Calculated properties

Calculations on PtAg$_6$Au$_5$ in Immm with r²SCAN yield a R(450 nm) of 50 %, a R(550 nm) of 66 %, a R(633 nm) of 75 % and a R(650 nm) of 76 %.